the reaction NH2* + O* → NH* + OH* on Ru(10-15) by rev-vdW-DF2 (remark: not checked against measurements) => reaction energy for separately adsorbed reactants and products 0.33 eV
α-quartz silica, Na interstitial (Na_i), spin magnetic moments of 0 and 1 μB in charge states +1 and 0, respectively by HISS + one-dimensional multiphonon theory with HSE06 coupling (remark: one charge is never the lowest (negative U); one vibration describes it poorly; from an extrapolated curve; other routes probably dominate; such values missed their lab check badly, and real capture can be far faster) => electron capture cross section by direct multiphonon emission at 300 K for the defect in charge state +1 5.9e-22 cm²
Cl on O's site in amorphous In-Ga oxide (In:Ga = 2:1), at an O site originally bonded to Ga at 1.86 Å, Ga at 1.94 Å, In at 2.26 Å by HSE06 (relaxed in HSE06) (remark: a learned potential made the glass; not checked against measurements; one site in one model; includes a lasting rearrangement of the glass) => (+/-) defect level below the bottom of the conduction band -1.08 eV
a-BN with sp² hybridization, one Xe atom, transition state at the bottleneck of one cell, ring of 8 B and 8 N atoms, centered 2.3 Å from the nearest atom of the unperturbed glass, shortest Xe–B distance 2.69 Å by r2SCAN+rVV10 (remark: the glass is a bond-switching model) => guest harm. vib. freq. (highest, glass fixed) 200 cm^-1, 2nd highest guest harmonic frequency in the frozen-host approximation 160 cm^-1
monoclinic P21/c Hf0.5Zr0.5O2 with 3.12% cation-site Ba doping and 1.56% of O sites vacant for charge compensation, in-plane lattice fixed to the polar phase's (111) plane at +3% biaxial strain, most stable orientation of this phase, one Zr16Hf15BaO63 special quasirandom structure by LDA (remark: not checked against measurements) => average clamped static dielectric constant 19.9, out-of-plane static permittivity at fixed strain, long axis about 55° and twofold axis about 55° from the film normal, with the normal inside the obtuse monoclinic angle 20.4, mean electronic dielectric constant 5.26, smallest principal static relative permittivity, strain-clamped 16.5, median principal value of the static relative permittivity tensor, constant strain 21.0, highest principal component of the static clamped-strain permittivity 22.3
the reaction CH4* → CH3* + H* on Al/Rh-terminated RhAl(110) by harmonic transition-state theory on rev-vdW-DF2 (remark: this method missed its lab check on barriers) => log10 of the forward rate coefficient in s⁻¹ at 200 °C 3.4, log10 of the forward rate coefficient in s⁻¹ at 300 °C 4.7, log10 of the forward rate coefficient in s⁻¹ at 400 °C 5.6, common logarithm of the rate constant of the back reaction in s⁻¹ per site, at 300 °C and unit coverages 7.9, log10 of the reactive sticking coefficient at 300 °C -6.7
(110) SrTiO3/CaZrO3 perovskite SL, 1 and 1 cation planes in turn, stress-free, space group Ccc2, pseudocubic axes a ≤ b, single domain at 0 K and fixed strain by PBEsol (remark: the same calculation in r2SCAN+rVV10 missed its lab check; the cell is polar, so this may be a frozen ferroelectric's response; omits the quantum motion that keeps real SrTiO3 non-polar) => secant permittivity along the layer normal between ±1 MV/cm 54.2, electric-field-induced polarisation along the stacking direction at 1 MV/cm 4.71 μC/cm², energy storage density at 1 MV/cm perpendicular to the layers 2.33 J/cm³
TiN(111), with a full layer of O in the places of the next N, band of the antisymmetric Ti-O stretch of O bonded to three Ti (22 modes per cell), cell area 0.9 nm² by PBEsol (remark: an idealized termination) => average length of the stretching bonds 1.959 angstrom
amorphous In-Ga-Zn-O (In:Ga:Zn = 1:2:1), In atom (bonded to 6 O; 3.95 Å from the defect) at an O vacancy (charge +2; the missing O was bonded to 3 Ga; nearest metals Ga at 2.5 Å, Ga at 2.6 Å, Ga at 2.8 Å, Zn at 3.5 Å and Ga at 3.6 Å) by LAK on r2SCAN geometries (remark: such values missed their lab check, which had only other elements; a learned potential made the glass; includes a lasting rearrangement of the glass) => indium-115 quadrupolar coupling C_Q 195 MHz
H2O/2OH defect from one additional water molecule in amorphous In-Ga-Zn-O (cation composition 4:2:3), mean over sites beside voids, Fermi level at the conduction band minimum, against water vapour by DD-PBE0 (remark: a learned potential made the glass; not checked against measurements, and a related check on crystals missed; without dispersion) => formation energy (charge 0, as two hydroxyls) -0.91 eV, formation energy (charge 0, as a whole molecule) -0.33 eV
beta-gallium oxide (space group C2/m, no. 12), Ag interstitial (Ag_i), lowest-energy structure on the migration pathway by r2SCAN (remark: not checked against measurements) => lowest principal value of the defect elastic dipole, q = +1, Fermi energy at the valence-band maximum (expansion positive) 13.4 eV, second-largest principal value of the elastic dipole tensor Pij at q = +1 with the Fermi level at the valence band edge (positive sign for expansion) 17.3 eV, most positive principal value of the elastic dipole tensor for charge state +1, Fermi level pinned at the VBM (positive for an expansive defect) 25.1 eV
Mg_Zn at the 180° (11-20) domain wall in wurtzite ZnO, armchair polarity-inversion boundary, defect charge 0, one per 116 Å² of interface, migration without kinks or bulging by r2SCAN on r2SCAN+rVV10 geometries (remark: not checked against measurements) => Ea for the wall step through the defect, easier direction 0.975 eV, domain-wall step barrier through the defect, harder direction 0.976 eV, overall activation energy for the domain wall to cross the defect, easier direction 0.980 eV, Ea for domain-wall motion past the defect (overall, hard direction) 0.980 eV, activation energy for motion of an equal area of pristine domain wall 0.966 eV
hydroxylated MgO(111), with 13.1 bridging OH per nm², surface O atom (bonded to 3 Mg, and to Hf of the adsorbate; 0.1 Å above the adsorbate-free surface's top heavy atom) beside the adsorbed product of the step O-H* + Hf(NMe2)4 → O-Hf(NMe2)3* + HNMe2, coverage 1.09 per nm² by r2SCAN on r2SCAN+rVV10 geometries (remark: the product may have lower forms) => ground-state QTAIM charge of O -1.46 e, atoms-in-molecules (AIM) charge on O with the core vacancy present and its charge counted -0.84 e
freestanding Hf0.5Zr0.5O2 membrane with (001) faces and 4 cation layers, derived from the polar oIII polymorph (Pca2_1), bulk polarization along c, layer-by-layer Hf/Zr ordering, no adsorbates, face labels follow the as-cut polarization by PBEsol on r2SCAN+rVV10 geometries (remark: not checked against measurements) => energy of the parent bulk crystal relative to the bulk monoclinic (P21/c) phase 55.8 meV per cation
amorphous In-Ga-Zn-O (In:Ga:Zn = 4:1:1), O atom (bonded to 4 In; 3.24 Å from the defect) at an O vacancy (charge 0; the missing O was bonded to 3 In; nearest metals In at 1.5 Å, In at 1.9 Å, In at 2.9 Å, In at 3.5 Å and In at 3.7 Å) by HSE06 on r2SCAN geometries (remark: such values missed their lab check; a learned potential made the glass; the structure isn't a minimum in HSE06) => ¹⁷O NMR quadrupolar coupling parameter C_Q -3.05 MHz
breaking of the Si-O bond in a cluster model of SiO2, Si(OSiH3)2(OH)-OH, on reaction with HF2⁻ in the aqueous phase, extra explicit waters: 3, etchant: 1 M, mechanism: associative by DLPNO-CCSD(T)/CBS//B3LYP-D4 plus ωB97M-V/SMD solvation (remark: this method missed its lab check; in ωB97M-V/SMD it lies below a neighboring minimum, so is no barrier from that side) => relative Gibbs energy of TS3 (Si-O scission, 25 °C, separated reactants = 0) 30.8 kJ/mol
Ru2Al3 (space group I4/mmm), Os2Al3-type structure, in tension along [001], other stresses relaxed by r2SCAN => lowest vibrational frequency of a small supercell strained 15% in tension (rigid translations removed, imaginary shown as negative) 0.76 THz
acid–base equilibrium [YF(H2O)7]²⁺ ⇌ H⁺ + [YF(OH)(H2O)6]⁺ in aqueous medium by PBE0-D3(BJ)/SMD//B3LYP-D4 with 12 explicit outer waters (remark: the same calculation in ωB97M-V/SMD missed its lab check; the method's mean absolute error on like measurements is 2.2 log units) => pKa value at 25 °C 5.7
bare cubic TaN(100), distorted, surface Ta atom (bonded to 5 N, and to C of the adsorbate; 0.6 Å below the adsorbate-free surface's top heavy atom; one of 2 alike) beside intact adsorbed hexafluoroacetylacetone (enol), coverage 0.65 per nm² by r2SCAN ΔSCF on r2SCAN+rVV10 geometries (remark: its lab check passed, but had no case like this; the thin slab distorts; the surface is metastable, as it has a lower form; the slab is probably too thin, so it may be 0.4 eV off) => tantalum 4f7/2 core-electron binding energy shift (ΔCEBE) from the same level in the substrate -0.21 eV, initial-state Ta 4f7/2 chemical shift referenced to the substrate signal -0.30 eV, final-state relaxation term in BE(Ta 4f7/2) − BE(substrate Ta 4f7/2) 0.09 eV
4L MoSe2 (AbA/BcB/CbC/AcA), atomic planes listed from the bottom, A/B/C for anions and a/b/c for cations by rev-vdW-DF2 with spin-orbit coupling (remark: not checked against measurements) => CBM weight on layer 1 from the bottom 16 %, CBM weight on layer 2 from the bottom 34 %, CBM weight on layer 3 from the bottom 34 %, CBM weight on layer 4 from the bottom 16 %
an isolated pair of neutral V and Au atoms, lowest electronic state found, the interaction energy over the bare nuclei's repulsion by scalar-relativistic r2SCAN (remark: not checked against measurements; r2SCAN's free V atom has a configuration that isn't the lowest in CCSD(T)) => φ(r = 1.6 Å) 0.000530, φ(r = 1.8 Å) 0.000123, φ(r = 2 Å) -9.15e-05, φ(r = 2.2 Å) -0.000205
β-Si3N4(0001) with 6.0 NH2 and 6.0 NH per nm², etch step (*N)2(*NH)GeF + HCl(g) → (*N)2GeClF···*NH2 (HCl adding across the Ge-N back bond (to *NH); Ge in place of the reacting Si atom), 1.50 nm² cell by transition-state theory on RPBE//r2SCAN+rVV10 (remark: r2SCAN+rVV10 missed its lab check on barriers; a higher saddle may lie on the way; a proton is already shared or passed in the adsorbed state) => log10 of the forward rate constant (s⁻¹) at 25 °C, starting from the adsorbed reactant -6.8, log10 of the forward rate constant (s⁻¹) at 250 °C, starting from the adsorbed reactant 1.7, log10 of the forward rate constant (s⁻¹) at 600 °C, starting from the adsorbed reactant 6.3
gaseous Hf(SiMe3)Cl3, name: trichloro(trimethylsilyl)hafnium by binary-encounter-Bethe (BEB) theory on Hartree-Fock orbitals with an ωB97M-V threshold (remark: not checked against measurements; Hartree-Fock's electronic state may differ from DFT's) => peak electron-impact total ionization cross section (TICS) 24.6 Å², electron impact energy at maximum σ_ion 70 eV
OH-terminated amorphous Al2O3 (7.2 OH nm⁻²), C atom (bonded to 3 H and O) of intact adsorbed SiMe3(OMe), coverage 0.90 × 10¹⁴ cm⁻² by HSE06 ΔSCF on r2SCAN+rVV10 geometries (remark: its lab check passed, but had no case like this; one small patch, and a learned potential made the glass; the surface is metastable, as it has a lower form) => C 1s XPS binding energy referred to the vacuum level of the surface before adsorption and calibrated to a single measured peak 292.23 eV
In-doped wurtzite AlN with In on 8.33% of cation sites, (0001) film, +1% biaxial strain, Al44In4N48 SQS cell, homogeneous polarization switching via the h-BN-like structure by r2SCAN+rVV10 => cell volume per cation at the saddle point 19.42 Å^3, saddle-point c/a ratio 1.408, theoretical bandgap energy (at the transition state) 3.43 eV
Al(111) + 14.5 H/nm² (adsorbed on the bare surface), 0.83 nm² surface cell by RPBE//r2SCAN+rVV10 (remark: a rebuilt layer, which a real surface needn't reach; r2SCAN+rVV10 missed its lab check on level shifts) => work function 4.27 eV, shift in work function (ΔΦ) caused by the surface modification 0.25 eV
interstitial oxygen impurity at a Σ5 [001](310) symmetric tilt boundary in NiAl (CsCl structure), solute coverage 1.29 atoms/nm² by r2SCAN => nearest-neighbor O-Al distance (shortest) 1.78 angstrom, Δδn (normal expansion, relative to clean GB) 0.07 angstrom
CH3CH2OH* on Co(0001) by detailed balance with unit sticking on rev-vdW-DF2 (remark: this method missed its lab check on binding energies) => log10(kd/s⁻¹) for desorption at 200 °C 10.0, log10(kd/s⁻¹) for desorption at 300 °C 11.0, log10(kd/s⁻¹) for desorption at 400 °C 11.7
Be-substituted InP (F-43m, In-site dopant fraction 6.25%, dopant concentration 1.2×10²¹ cm⁻³), periodic impurities in the neutral charge state, lattice vectors from r2SCAN+rVV10 before doping by r2SCAN (remark: not checked against measurements) => mean linear strain ε_lin if the fixed-cell constraint were released -0.993 %, Δa/a per unit doping concentration -8.10 Å^3, theoretical lattice-strain component of ΔEg upon doping 0.174 eV
amorphous InGaZnO4 of low density (4.75 g/cm³), O atom (neighbours Ga at 2.00 Å (which has 4 O), In at 2.05 Å (4 O), In at 2.09 Å (6 O); 2.55 Å from the defect) at interstitial H (charge -1; as H on metal; nearest metals Ga at 1.7 Å, Zn at 1.8 Å, Ga at 3.1 Å, In at 3.4 Å and In at 3.5 Å) by r2SCAN (remark: such values missed their lab check; a learned potential made the glass; usually not the lowest form at this charge) => ¹⁷O NMR quadrupolar coupling parameter C_Q 5.62 MHz, ηQ 0.52
the third transition state in the aqueous cleavage of the Si-N bond of Si(NH2)2F-N(SiH3)2 (a cluster model of silicon nitride) by H3PO4, 3 further explicit waters, etchant at 1 mol/L, associative path; at this point: Si-O forms by ωB97M-V/SMD//B3LYP-D4 => Wiberg bond order (WBO) of the silicon–nitrogen bond to the leaving group 0.73, IAO atomic charge at the Si centre 1.85 e, intrinsic atomic orbital (IAO) charge of the departing nitrogen -1.34 e, Wiberg bond order of the Si–O bond being formed 0.04
NH3 attack on cluster-modeled low-k organosilicate (Si(CH3)3-OSiH3) in water with Si-O bond rupture, extra explicit waters: 3, etchant: 1 M, mechanism: associative by ωB97M-V/SMD//B3LYP-D4 (remark: this method missed its lab check) => Eel(reactant complex) − Eel(separated reactants) -26.7 kJ/mol, electronic energy change from the separated reactants to the first transition state (forming the Si-N bond) 8.8 kJ/mol, adduct-intermediate electronic energy measured from the reactants at infinite separation 4.6 kJ/mol, ΔE(TS2, Si–O cleavage) relative to separated reactants 46.5 kJ/mol, electronic energy of the post-reaction complex with respect to the separated reactants 25.9 kJ/mol